We ran DFT-r2SCAN on ScIr6Al5 in Immm and found that its principal component of the electric field gradient at the scandium site is -0.22 ×10²¹ V/m², its ηQ(Sc) is 0.02, its magnitude of CQ(Sc) is 1.19 MHz and its highest zero-field quadrupole resonance frequency of the Sc nuclei is 0.255 MHz.